DFT results

the reaction CH2NC* → CH2* + CN* on Cu(111) was studied in RPBE//rev-vdW-DF2, where its activation energy from the adsorbed reactant equals 1.47 eV. CH3N(ads) → CH3(ads) + N(ads) on the Rh(111) surface was studied in optB88-vdW//rev-vdW-DF2 (remark: the same calculation in rev-vdW-DF2 missed its lab check), where its activation energy from the adsorbed reactant equals 1.63 eV. 1,3-CHD* → cyclo[CH2CHCHCHCHCH]* + H* on the Ir(211) surface (chd: 1,3-cyclohexadiene) was studied in r²SCAN+rVV10//rev-vdW-DF2 (remark: the same calculation in rev-vdW-DF2 missed its lab check), where its activation energy from the adsorbed reactant equals 0.47 eV and its transition-state energy relative to the gas-phase reactant equals -3.42 eV. Within RPBE//rev-vdW-DF2, the decomposition of an adsorbed C6 chain to adsorbed CCCCC and a carbon adatom on the (10-15) surface of ruthenium (chain-C6: a chain of bare carbon atoms) is found to have an activation energy from the adsorbed reactant of 1.18 eV. Within optB88-vdW//rev-vdW-DF2, the breakup of surface-bound TiNBr into an adsorbed TiN fragment and one bromine adatom on the nitrogen/titanium-terminated (100) face of TiN (remark: the same calculation in rev-vdW-DF2 missed its lab check) is found to have an activation energy from the adsorbed reactant of 1.03 eV. Within rev-vdW-DF2, the elementary step CH3N* + * → CH3* + N* on tetragonal MoSi2(112) with Si termination (remark: this method missed its lab check) is found to have an activation energy from the adsorbed reactant of 2.01 eV. Within r²SCAN+rVV10//rev-vdW-DF2, the reaction CH3NH* → CH2NH* + H* on Si-terminated Mo3Si(110) (remark: the same calculation in rev-vdW-DF2 missed its lab check) is found to have an activation energy from the adsorbed reactant of 1.12 eV. Within rev-vdW-DF2, the surface reaction SiHOH_ads → OH_ads + SiH_ads over Mo(111) (remark: this method missed its lab check) is found to have an activation energy from the adsorbed reactant of 0.40 eV. the reaction CH2NH* → CH2* + NH* on Si-terminated PtSi(011) (axes b < a < c) was studied in RPBE//rev-vdW-DF2, where its activation energy from the adsorbed reactant equals 1.72 eV and its transition-state energy relative to the gas-phase reactant equals 0.24 eV. Within rev-vdW-DF2, Ti(C2H5)Br3(ads) → TiBr3(ads) + C2H5(ads) on γ-TiAl(110) with Al termination (remark: this method missed its lab check) is found to have an activation energy from the adsorbed reactant of 0.67 eV. the surface reaction SiI3CH3(ad) → CH3(ad) + SiI3(ad) on Si-terminated TiSi2(021) (C49 phase, axis order a < c < b) was studied in r²SCAN+rVV10//rev-vdW-DF2 (remark: the same calculation in rev-vdW-DF2 missed its lab check; a lower path, on which other bonds change too, may exist; only an estimate, as no saddle converged), where its activation energy from the adsorbed reactant equals 0.65 eV and its transition-state energy relative to the gas-phase reactant equals 0.13 eV. Within r²SCAN+rVV10//rev-vdW-DF2, Rh(CH2CHCH2)(CO)(a) → Rh(CH2CHCH2)(a) + CO(a), RhAl(110), Al/Rh termination (remark: the same calculation in rev-vdW-DF2 missed its lab check) is found to have an activation energy from the adsorbed reactant of 0.63 eV. Within optB88-vdW//rev-vdW-DF2, Mo(NH3)(CO)* decomposition to Mo(NH2)(CO)* + H* over Mo/N-terminated β-Mo2N(001) (remark: the same calculation in rev-vdW-DF2 missed its lab check) is found to have an activation energy from the adsorbed reactant of 1.04 eV. Within r²SCAN+rVV10//rev-vdW-DF2, the elementary step *AlH(N(CH3)3) → *AlH + *N(CH3)3 on the (110) surface of tungsten (remark: the same calculation in rev-vdW-DF2 missed its lab check) is found to have an activation energy from the adsorbed reactant of 1.30 eV. the reaction SiOCH(CH2N(CH3)2)(CH3)* → dmap* + Si* on Ni/Si-terminated NiSi(111) (dmap: 1-dimethylamino-2-propoxide) was studied in optB88-vdW//rev-vdW-DF2 (remark: the same calculation in rev-vdW-DF2 missed its lab check; a lower path, on which other bonds change too, may exist; a much lower path may exist), where its activation energy from the adsorbed reactant equals 1.09 eV. CH3Cl* → CH3* + Cl* on the Al-terminated Al3Ta(110) surface was studied in r²SCAN+rVV10//rev-vdW-DF2 (remark: the same calculation in rev-vdW-DF2 missed its lab check), where its activation energy from the adsorbed reactant equals 0.64 eV and its transition-state energy relative to the gas-phase reactant equals 0.27 eV. CCN* -> C2* + N* on RhSi(011) with the MnP structure, Si-terminated, in the b < a < c setting was studied in RPBE//rev-vdW-DF2, where its activation energy from the adsorbed reactant equals 2.59 eV.